{"compound": "Fr₂TlGaCl₆", "space_group": "Fm3̄m, cubic", "method": "HSE06 hybrid DFT", "remark": "without LO-TO splitting", "top zone-centre optical mode [cm-1]": 283}